Simulation summary

DFT-r2SCAN run on LiNdGeO4 (space group Pbcn) finished: mean phonon frequency (Li) = 405 cm-1, mean phonon frequency (Nd) = 145 cm-1, mean phonon frequency (Ge) = 296 cm-1, mean phonon frequency (O) = 443 cm-1
DFT-r2SCAN run on Cu2TeS3 (space group Cc) finished: powder d = 93.0 pm/V, largest d with pump and harmonic polarised alike = 196 pm/V, Miller ratio = 0.077 pm/V
r²SCAN+U run on Br6Na2U (space group P-3m1) finished: highest phonon frequency = 211 cm-1, highest longitudinal phonon frequency at gamma = 211 cm-1, mean phonon frequency = 100 cm-1, Debye temperature of the mean phonon frequency = 193 K, widest phonon gap = 32 cm-1, zero point energy = 18.7 meV/atom
HSE06 + SOC run on H6O6Sr2Zn (space group P21/c), free holes finished: Seebeck coefficient at 900 K (doping 1e+18 per cm³) = 785 μV/K, Seebeck coefficient at 900 K (doping 1e+19 per cm³) = 587 μV/K, Seebeck coefficient at 900 K (doping 1e+20 per cm³) = 388 μV/K, Seebeck coefficient at 900 K (doping 1e+21 per cm³) = 188 μV/K